LAK on r2SCAN geometries predicts that an In atom (neighbours O at 2.11, 2.16, 2.22 and 2.27 Å; nearest metal In at 3.14 Å; 2.07 Å from the defect) with the most spin in its sphere at an O vacancy (charge +1; the missing O was bonded to 2 In and 2 Zn; nearest metals In at 2.1 Å, Zn at 2.4 Å, In at 2.4 Å, Zn at 2.8 Å and Zn at 3.8 Å) in InGaZnO4 in the amorphous phase (remark: a learned potential made the glass; it may ionize in a larger cell; this form is never the stable one in HSE06) has a net s spin on the atom (in its PAW sphere) of 0.149 electrons, a net p spin on the atom (in its PAW sphere) of 0.050 electrons and a net d spin on the atom (in its PAW sphere) of 0.000 electrons.
r²SCAN gives an O atom (neighbours Ga at 1.84 Å (which has 4 O), Ga at 1.85 Å (3 O), Zn at 2.08 Å (4 O); 2.9 Å from the defect) at an O vacancy (charge +1; the missing O was bonded to 2 Ga and 1 Zn; nearest metals Ga at 1.9 Å, Ga at 2.0 Å, Zn at 2.5 Å, Ga at 3.0 Å and Ga at 3.2 Å) in amorphous oxide of Ga and Zn in the atomic ratio 5:1 (remark: a learned potential made the glass; this form is never the stable one in HSE06) a net s spin on the atom (in its PAW sphere) of 0.009 electrons and a net p spin on the atom (in its PAW sphere) of 0.098 electrons.
r²SCAN gives an O atom (neighbours Ga at 1.83 Å (which has 4 O), Zn at 1.97 Å (4 O), Zn at 2.10 Å (4 O), Zn at 2.25 Å (5 O); 2.92 Å from the defect) at an O vacancy (charge +1; the missing O was bonded to 1 Ga and 3 Zn; nearest metals Zn at 1.7 Å, Zn at 1.7 Å, Zn at 2.5 Å, Ga at 2.8 Å and Zn at 3.1 Å) in a-In–Ga–Zn–O with cation ratio In:Ga:Zn = 1:3:6 (remark: a learned potential made the glass; this form is never the stable one in HSE06) a net s spin on the atom (in its PAW sphere) of 0.006 electrons and a net p spin on the atom (in its PAW sphere) of 0.035 electrons.
LAK on r2SCAN geometries gives an O atom (neighbours Ga at 1.87 Å (which has 4 O), Ga at 1.91 Å (4 O), Ga at 1.95 Å (4 O); 2.6 Å from the defect) at an O vacancy (charge +1; the missing O was bonded to 3 Ga; nearest metals Ga at 1.7 Å, Ga at 2.0 Å, Ga at 2.1 Å, Ga at 2.8 Å and Ga at 3.4 Å) in a-In–Ga–Zn–O with cation ratio In:Ga:Zn = 1:4:1 (remark: a learned potential made the glass; this form is never the stable one in HSE06) a net s spin on the atom (in its PAW sphere) of 0.005 electrons and a net p spin on the atom (in its PAW sphere) of 0.041 electrons.
LAK on r2SCAN geometries gives a Ga atom (neighbours O at 1.80, 1.81, 1.87 and 1.95 Å; nearest metal Ga at 3.10 Å; 3.39 Å from the defect) at interstitial H (charge 0; as H on metal; nearest metals Zn at 1.7 Å, Zn at 2.8 Å, Ga at 3.2 Å, Ga at 3.3 Å and Ga at 3.4 Å) in amorphous Ga-Zn oxide (Ga:Zn = 2:1) (remark: a learned potential made the glass; this form is never the stable one in HSE06) a net s spin on the atom (in its PAW sphere) of -0.001 electrons, a net p spin on the atom (in its PAW sphere) of -0.001 electrons and a net d spin on the atom (in its PAW sphere) of 0.000 electrons.
r²SCAN predicts that an O atom (neighbours Ga at 1.84 Å (which has 3 O), Zn at 1.92 Å (4 O), Zn at 2.16 Å (4 O); 3.21 Å from the defect) at an O vacancy (charge +1; the missing O was bonded to 1 Ga and 3 Zn; nearest metals Ga at 1.6 Å, Zn at 2.3 Å, Zn at 2.4 Å, Zn at 2.5 Å and Ga at 3.5 Å) in amorphous oxide of Ga and Zn in the atomic ratio 1:2 (remark: a learned potential made the glass; this form is never the stable one in HSE06) has a net s spin on the atom (in its PAW sphere) of 0.004 electrons and a net p spin on the atom (in its PAW sphere) of 0.062 electrons.